DFT results

Ga2PAs [Pmn21], +2% biaxial strain in the (001) plane, other dimensions held by PBE+D3(BJ) -> energy relative to the unstrained cell 9.012 meV/atom, mean in-plane stress, positive in tension 3.208 GPa
Hf6CoNi3Si6 [Cm], -1.5% biaxial strain in the (001) plane by PET-OMat-S (machine-learned potential) -> energy relative to the unstrained cell 6.207 meV/atom, mean in-plane stress, positive in tension -4.448 GPa